Calculated properties

r2SCAN+rVV10 gives the etch step (*Ge)GeF3 + H2O(g) → *GeH + GeF3(OH)(g) (H2O breaking the last Ge-Ge back bond; once the site has reacted with 2 F2) on Ge(110), with one F on each top Ge atom (1.36 nm² cell) a zero-point energy correction to the adsorption energy prior to reaction of 0.13 eV.
r2SCAN+rVV10 predicts that the reaction SiH2(NEt2)2 → SiH2(NEt2)* + NEt2* (dissociative adsorption) on bare α-Al2O3(0001) (1.37 nm² cell) has a ZPE correction to the pre-reaction adsorption energy of 0.04 eV and a zero-point energy correction to ΔE_rxn (separated reactants → product) of 0.01 eV.
r2SCAN+rVV10 gives the etch step (*O)3Si(NH2) + HF(g) → (*O)2SiF(NH2) + *OH (HF breaking the Si-O back bond) on α-cristobalite SiO₂(101) with 4.9 NH₂ per nm² (1.63 nm² cell) (remark: the surface is metastable, as it has a lower form) a zero-point energy correction to the adsorption energy prior to reaction of 0.07 eV and a change in zero-point energy from the separated reactants to the product of 0.12 eV.
r2SCAN+rVV10 gives the etch step COF2(g) → COF (on 1 Ni and 1 O) + F (on 2 Ni), with the surface's Ni-O parted (COF2 breaking its C-F bond) on bare NiO(100) (1.38 nm² cell) (remark: no Hubbard U; the adsorbed state is a chemically bound adduct; the path starts from an adduct) a ZPE correction to the adsorption energy before reaction of 0.03 eV.
r2SCAN+rVV10 gives the reaction Zr(NMe2)4 → Zr(NMe2)3* + NMe2* (dissociative adsorption) on bare wz-ZnO(101̄0) surface (1.34 nm² cell) a ZPE correction to the adsorption energy of the unreacted adsorbed state of -0.03 eV and a zero-point vibrational energy (ZPVE) correction to the reaction energy of the product relative to the separated reactants of -0.03 eV.
r2SCAN+rVV10 predicts that the ligand transfer F* + AlCl2(CH3) → Cl* + AlFCl(CH3), which hands Cl to a top Hf atom (originally bonded to 5 F and 3 O) on fluorinated monoclinic HfO₂(1̄11) surface at a F coverage of 18.3 nm⁻² (1.31 nm² cell) (remark: the starting site has a lower form; the surface is metastable, as it has a lower form) has a ZPE correction to the adsorption energy before reaction of 0.05 eV.
r2SCAN+rVV10 gives the etch step CH2F2(g) → CH2 (on 1 Si) + 2 F (each on 1 Si) (CH2F2 breaking its C-F bond) on bare 4H-SiC(112̄0) (1.07 nm² cell) a ZPE correction to the adsorption energy before reaction of 0.02 eV.
r2SCAN+rVV10 gives the reaction SiH2(g) → SiH2* (addition to dangling bonds; the Si atom bridges the two sites) at two neighbouring top atoms (bare C and bare C) on otherwise H-covered diamond(111) (0.88 nm² cell) (remark: a structure isn't fully relaxed; its electronic state is in doubt; one of the step's bonds has already formed) a ZPE correction to the adsorption energy of the unreacted adsorbed state of 0.15 eV.